Q: What does HSE06 give for Ni on Si's site in zinc-blende SiGe (space group F-43m) (an ordered alloy, charge +1, spin 1/2, about C3v symmetry, nucleus: Ni with 4 Ge at 2.31 to 2.35 Å, part of the defect and with the most spin) (remark: transition-metal guests' couplings missed their lab check; sensitive to the k-mesh; much of the isotropic part may be the PAW potential's error; rough, as it's sensitive to the k-mesh; the orbital term is left out, and may be large)?
A: The A_iso(⁶¹Ni) is 32.3 MHz.